Computed values

AgGaSi2As4 [I-4] / DFT-r2SCAN / shear modulus: 41 GPa / Young's modulus (Y): 103 GPa
ordered In0.25Al0.75Sb [P3m1] / DFT-HSE06 / calculated Eg (direct): 1.20 eV / calculated band gap including spin-orbit coupling: 0.94 eV
Na6GaH8 [Fm-3m] / DFT-PBEsol / average volume per atom: 13.7 Å^3/atom
TlYO3 [Ibca] / an optimally tuned hybrid (PBE-based) / tuned SR EXX fraction: 18.7 % / WF spread Ω for the orbital used to tune the hybrid: 3.60 Å²
ThVO4Br [P-1] / r2SCAN+rVV10 / formation enthalpy: -3.04 eV per atom
ReCuAl2 [P4/mmm] / DFT-r2SCAN / shear modulus: 97 GPa / Young's modulus (Y): 249 GPa
ScMoC2 [R-3m] / DFT-PBEsol / shear modulus: 185 GPa / Young's modulus (Y): 449 GPa
Na2CaSiS4 [P21212] / DFT-HSE06 / calculated bandgap: 4.02 eV
ZnIn [R-3m] / r2SCAN+rVV10 / formation enthalpy: 0.11 eV per atom
LiThSb2 [I4/mmm] / optB86b-vdW / magnetic moment: 0.00 μB per atom
Bi4In8Ga4O21 (010) surface [Cm] / DFT-r2SCAN (remark: perhaps lowered by a distortion) / surface energy per unit area: 1.01 J m-2
LuMgPt2Bi2 [P-4m2] / r2SCAN+rVV10 / average volume per atom: 23.2 Å^3/atom
In3Ir5S12 [Cc] / DFT-HSE06 / calculated bandgap: 1.42 eV
Ba4Mo6O19 [I23] / PBEsol, quasi-harmonic to first order / mean linear thermal expansivity at 300 K calculated with the PBEsol functional: 5.2 ×10⁻⁶ K⁻¹ / mean linear CTE (300–1000 K, PBEsol): 6.2 ×10⁻⁶ K⁻¹ / average Grüneisen parameter at 300 K (PBEsol): 0.79 / PBEsol thermal pressure coefficient at 300 K: 1.76 MPa/K
NiGeSi2O7 [P1] / r2SCAN+U (remark: the magnetic order is undecided) / magnetic moment: 0.18 μB per atom
AgZn2AlSe4 [I-42m] / Boltzmann equation in the hybrid HSE06 / coherence (tunnelling) conductivity normalised to total κL at 300 K (HSE06 + BTE): 2.83 % / anisotropy factor κ_lat(max)/κ_lat(min) at T = 300 K from the BTE with the HSE06 hybrid functional: 1.10 / lattice contribution to the thermal conductivity at 300 K, minimized over direction (Boltzmann equation, HSE06 hybrid functional): 3.36 W/(m K) / average phonon broadening relative to mode frequency at 300 K from the BTE with the HSE06 hybrid functional: 1.82 % / average lattice thermal conductivity at 300 K from the Boltzmann transport equation (HSE06): 3.59 W/(m K) / HSE06 mean lattice thermal conductivity κ_lat at 300 K including boundary scattering in 20 nm grains: 1.18 W/(m K)
TiCrTc2 [Fm-3m] / DFT-PBEsol / average volume per atom: 13.5 Å^3/atom
PbSc2O2 [I4/mmm] / DFT-r2SCAN / D_calc: 6.26 g/cm^3 / formation energy ΔEcp relative to the most competing phases: 33 meV atom⁻¹ / cohesive energy: 5.99 eV per atom / DOS at the Fermi level: 0.18 per eV per atom
GeNbSe [P4/nmm] / DFT-r2SCAN / magnetic moment: 0.00 μB per atom
TlV2O5 [P21/c] / r2SCAN+U (remark: the magnetic order is undecided) / magnetic moment: 0.12 μB per atom
roquesite (CuInS2) / DD-r2SCANH with spin-orbit coupling / calculated bandgap: 1.05 eV; vs expt.: band gap 1.54 eV (chalcopyrite, 298 K)
NaBiTeSe [R3m], temperature: 900, bands: hse06, carriers: holes, doping: 19 / perturbation theory (r2SCAN) / high-frequency dielectric constant used as input to AMSET: 10.6
HgCdTeSe [R3m] / DFT-r2SCAN / formation enthalpy: -0.44 eV per atom
CuAl5O8 [F-43m] / DFT-HSE06 / calculated Eg (direct): 2.77 eV
Pb2HfO4 [P42/mbc] / r2SCANh (remark: without LO-TO splitting) / ω_max(Γ): 661 1/cm
GdB3O6 [C2/m] / DFT-HSE06 / calculated Eg (direct): 7.51 eV
LiTi8C7O2 [P-3m1] / DFT-r2SCAN / shear modulus: 148 GPa / Young's modulus (Y): 362 GPa
MnBeB3 [P21/m] / DFT-r2SCAN / formation enthalpy: -0.13 eV per atom
DyTaN2Se [P3m1] / DFT-r2SCAN (remark: 4f levels left out) / calculated Kane parameter Ep for the transition across the lowest direct bandgap: 0.09 eV
NF3 [P-3] / DFT-HSE06 / calculated Eg (direct): 8.82 eV
beta-SrCN2 / r2SCAN+rVV10 / D_calc: 3.12 g/cm^3 / formation energy ΔEcp relative to the most competing phases: -392 meV atom⁻¹ / cohesive energy: 5.81 eV per atom
CdAl2SiN4 [Pmn21] / r2SCAN+rVV10, from the elastic constants / polycrystalline longitudinal sound velocity: 8.68 km s⁻¹ / S-wave velocity VS of the polycrystalline aggregate: 4.91 km s⁻¹ / elastic Debye temperature: 727 K